Simulation summary

* monoclinic Cd2Te3I2Br2 [P21/m]: r²SCAN+D4 with the gap of HSE06, with independent particles imaginary part of the film's refractive index at 193 nm 1.16, film RI at 193 nm 2.04
* tetragonal Ag3GeS4 [I-42m]: r²SCAN+rVV10, with independent particles imaginary part of the film's refractive index at 193 nm 1.36, film RI at 193 nm 2.30
* Ba4CaSnNb2O12 [R-3m]: r²SCAN with the gap of HSE06, with independent particles imaginary part of the film's refractive index at 193 nm 1.08, film RI at 193 nm 2.48
* tetragonal KBa5Ru2H12OF [P4/m]: r²SCAN with the gap of HSE06, with independent particles imaginary part of the film's refractive index at 193 nm 1.19, film RI at 193 nm 2.11